First-principles data

Task: estimate the DFT-PBEsol result for Ta at the symmetric tilt GB in hcp Ru with boundary plane (112̄3) and tilt axis [11̄00] (GB solute coverage = 1.21 atoms nm⁻²) (remark: the same calculation in r2SCAN missed its lab check).
Answer: lowest segregation energy E_seg,min with respect to the most stable solute site in bulk Ru (negative if bound) -0.92 eV

Q: What does r2SCAN on HSE06 geometries give for vanadium in an interstitial position in Si (charge 0, spin 5/2, about Td symmetry, nucleus: Si with 4 Si at 2.36 Å, 6.09 Å from the atom with the most spin, mean of 24 alike) (remark: the ground state is unsure)?
A: The Voronoi spin population of the atom is 0.010 electrons.

Q: What does r2SCAN+rVV10 give for Ru_4/α-cristobalite SiO₂(101), F coverage 4.9 per nm² (most stable 3D or vertical isomer) (remark: the program warned about an electronic state)?
A: The smallest Ru-Ru separation within the cluster is 2.26 Å, the minimum distance to surface O atoms is 2.11 Å, the net Bader charge of the cluster is 0.34 e, the Σm_Hirshfeld over the cluster atoms (spin only) is 4.0 μ_B and the E_adh, frozen free-cluster reference (positive = bound) is 1.86 eV.

Q: What does RPBE + transition-state theory with r2SCAN vibrations give for substitutional Y on the Si sublattice paired with a single Si vacancy in YSi (yttrium silicide) (space group No. 63) (remark: the same calculation in r2SCAN missed its lab check on diffusion in compounds)?
A: The lg D of the migrating defect in the [100] direction (a axis), D in cm² s⁻¹, 300 °C is -28.6.

Task: estimate the PBE0-D3(BJ) result for the gas-phase reaction Ge(GeH3)Cl3 → GeCl3 + GeH3.
Answer: bond dissociation enthalpy (BDE) at 298 K 273.0 kJ mol⁻¹ and ΔS of reaction at T = 298 K and p = 1 bar 166 J/(mol K)

Q: What does RPBE on r2SCAN geometries give for Mg_Sc at the (111) SISF in Al₃Sc intermetallic (space group No. 221) (R = 1/3[1̄1̄2]) (remark: not checked against measurements)?
A: The segregation energy at the site closest to the fault plane (negative = bound) is -0.247 eV.

Task: estimate the HSE06 on r2SCAN geometries result for an In atom (neighbours O at 2.16, 2.20, 2.22, 2.23, 2.39 and 2.42 Å; nearest metal Ga at 3.15 Å; 2.05 Å from the defect) at an O vacancy (charge +1; the missing O was bonded to 1 In, 1 Ga and 1 Zn; nearest metals Ga at 1.9 Å, In at 2.1 Å, Zn at 2.2 Å, Ga at 3.6 Å and Ga at 3.7 Å) in amorphous InGaZnO4 (cooled at 3 K/ps) (remark: a learned potential made the glass; this form is never the stable one in HSE06).
Answer: s-orbital spin population in the atom's PAW sphere 0.010 electrons, p spin population ρ_p inside the atom's PAW sphere 0.007 electrons and d-orbital spin population in the atom's PAW sphere 0.003 electrons

Q: What does harmonic transition-state theory on r2SCAN+rVV10//rev-vdW-DF2 give for the reaction Al(N(CH3)2)2(iPr-amd)* → Al(N(CH3)2)(iPr-amd)* + N(CH3)2* on Al/Ni-terminated NiAl(110) (iPr-amd: N,N'-diisopropylacetamidinate) (remark: the same calculation in rev-vdW-DF2 missed its lab check on barriers)?
A: The base-10 logarithm of the forward reaction rate constant in s⁻¹ at 200 °C is 8.9, the base-10 logarithm of the forward reaction rate constant in s⁻¹ at 300 °C is 9.5, the base-10 logarithm of the forward reaction rate constant in s⁻¹ at 400 °C is 9.9, the lg(k_rev/s⁻¹) at 300 °C, site-normalised, unit coverages is 5.6 and the log10 γ at 300 °C, γ = reaction probability per gas-surface collision is 0.0.

Task: estimate the LAK on r2SCAN geometries result for Ga-substituted SiGe (F-43m, 3.7% Ga occupancy on the Si site, 8.7×10²⁰ cm⁻³) (periodically doped ordered alloy, neutral impurities, r2SCAN cell parameters from before doping, excluding SOC) (remark: not checked against measurements).
Answer: conduction valley offset ΔE_L from the band edge (undoped host) 0.451 eV and shift of the L-point conduction band valley relative to E_C after doping 0.000 eV

Task: estimate the PBE0-D3(BJ)//ωB97X-D3(BJ) result for the product complex of the gas-phase ligand exchange ScCp3 + Al(CH3)3 → Sc(CH3)Cp2 + Al(CH3)2Cp (singlet) (remark: not checked against measurements).
Answer: H_rel (298 K, separated reactants as zero) -73.6 kJ mol⁻¹

Task: estimate the CCSD(T)//ωB97X-D3(BJ) result for the gas-phase ion-pair formation e⁻ + EtCOOH → CH3CHC(O)OH⁺ + H⁻ + e⁻ (parent molecule: propionic acid) (remark: not checked against measurements).
Answer: 0 K thermochemical threshold energy 11.78 eV

Q: What does rev-vdW-DF2 give for Ti(CH₂) on Si-terminated TiSi(210) (b < c < a setting)?
A: The minimum bond length from adsorbed-species titanium to surface silicon is 2.53 Å, the shortest bond between an Ti atom of the adsorbate and an Ti atom of the surface is 2.58 Å, the minimum bond length from adsorbed-species carbon to surface silicon is 2.03 Å, the minimum bond length from adsorbed-species carbon to surface titanium is 2.34 Å, the minimum bond length from adsorbed-species hydrogen to surface titanium is 2.13 Å and the r(Ti–C) within the adsorbate is 2.21 Å.

Q: What does PBEsol ΔSCF on r2SCAN+rVV10 geometries give for a C atom (bonded to 2 O and C, and to N of the surface) of intact adsorbed acetic acid on bare (101̄0) face of AlN (surface concentration Γ = 1.08 nm⁻²) (remark: its lab check passed, but had no case like this; at best metastable, as a reacted form is lower)?
A: The C 1s XPS binding energy referred to the vacuum level of the surface before adsorption and calibrated to a single measured peak is 292.67 eV.

Task: estimate the r2SCAN+rVV10 result for polar orthorhombic Hf₀.₅Zr₀.₅O₂ (space group 29) with a cation-site Ge fraction of 6.25% (ε_biax = +1%, (111) film, one Hf₁₅Zr₁₅Ge₂O₆₄ SQS, monodomain, axes: 1 long, 3 along P (P = 0 in fluorite)) (remark: not checked against measurements).
Answer: piezoelectric constant e33 -1.89 C/m2, piezoelectric constant e31 -2.86 C/m2, piezoelectric constant e32 -1.93 C/m2, piezoelectric constant e15 -0.56 C/m2 and piezoelectric constant e24 0.72 C/m2

Task: estimate the rev-vdW-DF2 result for the reaction Ni(iPr-dad)2(g) + 1/2 Si2Cl6(g) + 3/2 H2(g) → NiSi(s) + 4 CH3C(CH2)NH2(g) + 2 C2H2(g) + 3 HCl(g) (iPr-dad: 1,4-diisopropyl-1,4-diazabutadiene) (remark: this method missed its lab check, putting depositions too far uphill).
Answer: electronic contribution to the reaction energy 7.39 eV, free energy change of the reaction at 200 °C, 1 bar of each gas 1.90 eV, free energy change of the reaction at 300 °C, 1 bar of each gas 0.83 eV and free energy change of the reaction at 400 °C, 1 bar of each gas -0.23 eV

Q: What does DFT-PBEsol give for the band of the O-H stretch of hydrogen-bonded OH bonded to two Hf (3 modes per cell) on hydroxylated (1̄11) surface of monoclinic HfO₂ with 2.3 terminal OH/nm², 2.3 bridging OH/nm² and 2.3 H₂O/nm² (1.3 nm² surface cell)?
A: The mean length of the bonds involved in the stretch is 0.992 Å.